First-principles data

GaAlP2 (space group R3m) | DFT (PBE) | c33 162.9 GPa | c44 43.25 GPa | ν_H 0.245 | Vickers hardness (empirical model) 7.390 GPa | speed of sound (longitudinal, polycrystalline) 6.782 km s⁻¹ | S-wave velocity of the polycrystalline material 3.939 km s⁻¹
F6Hg2Sn (space group P-31m) | DFT (PBE) | c33 46.95 GPa | c44 18.54 GPa | ν_H 0.390 | speed of sound (longitudinal, polycrystalline) 3.231 km s⁻¹ | S-wave velocity of the polycrystalline material 1.372 km s⁻¹ | Θ_D (elastic) 177.2 K
ordered Sc0.5Al0.5N (space group P4/mmm) | DFT (PBEsol) | c33 404.9 GPa | c44 201.4 GPa | ν_H 0.190 | speed of sound (longitudinal, polycrystalline) 10.55 km s⁻¹ | S-wave velocity of the polycrystalline material 6.528 km s⁻¹ | Θ_D (elastic) 996.5 K
Ba2S3 (space group I41md) | PBE+D3 | c33 74.96 GPa | c44 8.49 GPa | ν_H 0.320 | speed of sound (longitudinal, polycrystalline) 3.594 km s⁻¹ | S-wave velocity of the polycrystalline material 1.849 km s⁻¹ | Θ_D (elastic) 199.6 K
NbO6Sn2Zr (space group R3m) | DFT (PBEsol) | c33 151.0 GPa | c44 57.01 GPa
ordered Si0.5Ge0.5 (space group R-3m) | DFT (PBEsol) | c33 172.1 GPa | c44 50.37 GPa | ν_H 0.219 | Vickers hardness (empirical model) 8.459 GPa | speed of sound (longitudinal, polycrystalline) 6.304 km s⁻¹ | S-wave velocity of the polycrystalline material 3.780 km s⁻¹
rutile hafnium oxide | DFT-LDA | c33 508.4 GPa | c44 108.3 GPa
Hf2Se6Zr (space group P-3m1) | PBE+D3(BJ) | c33 46.10 GPa | c44 14.44 GPa
Ga2InP3 (space group P63mc) | DFT (PBE) | c33 156.3 GPa | c44 34.42 GPa | ν_H 0.248 | Vickers hardness (empirical model) 6.281 GPa | speed of sound (longitudinal, polycrystalline) 5.410 km s⁻¹ | S-wave velocity of the polycrystalline material 3.132 km s⁻¹
ilmenite sodium niobate | DFT (PBE) | c33 94.10 GPa | c44 25.52 GPa | ν_H 0.288 | speed of sound (longitudinal, polycrystalline) 5.598 km s⁻¹ | S-wave velocity of the polycrystalline material 3.054 km s⁻¹ | Θ_D (elastic) 428.4 K
SiSe2 (silicon diselenide) (space group P3221) | DFT (PBEsol) | c33 96.29 GPa | c44 19.11 GPa | ν_H 0.326 | speed of sound (longitudinal, polycrystalline) 3.195 km s⁻¹ | S-wave velocity of the polycrystalline material 1.624 km s⁻¹ | Θ_D (elastic) 185.9 K
Al2InN4Sc (space group P4/mmm) | DFT (PBEsol) | c33 363.2 GPa | c44 185.9 GPa | ν_H 0.218 | speed of sound (longitudinal, polycrystalline) 8.835 km s⁻¹ | S-wave velocity of the polycrystalline material 5.304 km s⁻¹ | Θ_D (elastic) 801.7 K